First-principles data

Q: What does RPBE//rev-vdW-DF2 give for the reaction Ru(C2H5)Cp(CO)2* → Ru(C2H5)(CO)2* + (Cp)* on Ru(0001) (remark: DFT didn't follow the whole path)?
A: The activation energy from the adsorbed reactant is 0.68 eV and the apparent activation energy relative to the gas-phase reactant is 0.33 eV.

Q: What does rev-vdW-DF2 give for the bond scission of adsorbed MoO2Br2 that gives MoO2Br* and Br* on molybdenum (110) (remark: this method missed its lab check; it probably has a faster way to split)?
A: The activation energy from the adsorbed reactant is 0.26 eV and the apparent activation energy relative to the gas-phase reactant is -5.18 eV.